BaSc2Ni9 in R-3m was studied in DFT-PBEsol, where its bulk modulus equals 142 GPa.